When SrPtCuSb2 [P4/nmm] is calculated with DFT (r2SCAN), the strontium electric field gradient (V_zz) is 2.73 ×10²¹ V/m², the EFG asymmetry parameter η at the Sr site is 0.00, the magnitude of C_Q(Sr) is 20.1 MHz, the highest nuclear quadrupole resonance frequency of strontium is 3.35 MHz, the copper electric field gradient (V_zz) is -0.84 ×10²¹ V/m² and the EFG asymmetry parameter η at the Cu site is 0.00.